Computed values

Ta(CH₃OH)(CH₃O)N(ads) on nitrogen-terminated ε-TaN(101̄1) | rev-vdW-DF2 | Ta-N bond length within the adsorbate: 1.88 Å